Computed values

Tl2PbO3 [Cmcm] / DFT (PBEsol) / D_calc 9.588 g/cc / average distance from each atom to its closest neighbor 2.244 Å / lattice parameter along the a axis 10.37 Å / unit-cell edge length b 7.305 Å / c 6.073 Å / mean bond length between the Tl site and its 5 nearest neighbours 2.843 Å
rhombohedral ordered NbSi1.5Ge0.5C2 [R3m] / rev-vdW-DF2 / D_calc 4.976 g/cc / average distance from each atom to its closest neighbor 1.989 Å / lattice parameter along the a axis 3.114 Å / c 46.59 Å / mean first-shell distance at the Nb site 2.095 Å